| Crystal | Space group | Theory | Photon energy of the lowest singlet exciton, which lies its binding energy below the least direct gap in HSE06 [eV] |
|---|---|---|---|
| fergusonite LuTaO4 | C2/c, No. 15 | derived from HSE06 and from the Bethe-Salpeter equation (on r²SCAN's bands) | 4.92 |